compound & symmetry & system & theory & remark & result \\
\hline
rhombohedral SSeZn$_{2}$(11$\bar{2}$0) surface & R3m, #160 & slab thickness = 5.8 Å & r2SCAN+rVV10 & - & calculated band gap 2.50 eV \\
Pd & Fm-3m & (111) surface, 11.4 Å film & PW91 & - & density of states within about 0.2 eV of the Fermi level 2.322 states/eV per atom \\
GeBi2Te4 & R3m & sheet, 1 layer & DFT (r2SCAN) & doubtful & ionization energy 4.76 eV \\
tetragonal Au$_{2}$Cu$_{5}$Pd & P4/mmm, #123 & Hg atom occupying an Au lattice site (HgAu) (next to 12 Cu), 12.5% Hg doping & DFT (PBE) & - & density of states within about 0.4 eV of the Fermi level 0.292 states/eV per atom \\
cubic ruthenium diselenide(001) surface & - & slab thickness = 11.9 Å & DFT (PBE) & doubtful: it includes the strain energy of another functional's geometry & surface energy 0.95 J/m2 \\
CdI2-type magnesium diiodide & - & two-dimensional structure, 2 layers thick & HSE06@PBE & - & electron affinity 2.40 eV \\
VS2 & - & Bi substituting for V in a sheet, 1 in 12 & DFT (PBEsol) & - & density of states within about 0.4 eV of the Fermi level 0.559 states/eV per atom \\
PdCo2Si6 & P-3m1 & Cu substituting for Pd, 1 in 4 & DFT (PBEsol) & - & density of states within about 0.4 eV of the Fermi level 0.248 states/eV per atom \\
tetragonal Ag$_{2}$InSn & P4/mmm, #123 & neutral In vacancy defect (VIn), supercell of 32 atoms & DFT (PBEsol) & - & mean outward shift of the defect site's first shell of neighbours -0.087 Å; largest shift of a host atom 0.224 Å \\
GaAl2SbAs2 & P3m1 & - & DFT (PBE) & - & energy of formation -0.30 eV/atom \\
Fe$_{3}$Ga & - & slab model of the (111) surface, ~8 Å thick, outermost Fe replaced by Pt & DFT (PBE) & - & mean distance to the nearest neighbour 2.559 Å; height between the outermost atoms 7.090 Å; distance from a replaced site to the nearest atom of the rest of the film 2.608 Å \\
RhSi & P21/c & (010) surface, 9.2 Å film & DFT-LDA & - & calculated band gap 0.00 eV \\